Calculated properties

| compound | case | functional | result |
|---|---|---|---|
| CH₂CHCCH/RhAl(110) with mixed Al/Rh termination | - | rev-vdW-DF2 | smallest bond length between C of the adsorbate and Rh of the surface 2.08 Å; smallest bond length between C of the adsorbate and Al of the surface 2.23 Å; longest C–H bond in the adsorbed species 1.10 Å; max. C-C bond length (adsorbate) 1.48 Å |
| adsorbed CH₂C(O)CHC(CH₂)O on Rh(211) | - | rev-vdW-DF2 | smallest bond length between C of the adsorbate and Rh of the surface 2.12 Å; smallest bond length between O of the adsorbate and Rh of the surface 2.05 Å; max. C-C bond length (adsorbate) 1.47 Å; longest C–O bond in the adsorbed species 1.32 Å |
| ring-C6 adsorbed on Si-terminated MnP-type RhSi(011) (axes b < a < c) | ring-C6: a ring of bare carbon atoms | rev-vdW-DF2 | smallest bond length between C of the adsorbate and Rh of the surface 2.05 Å; smallest bond length between C of the adsorbate and Si of the surface 1.86 Å; max. C-C bond length (adsorbate) 1.47 Å |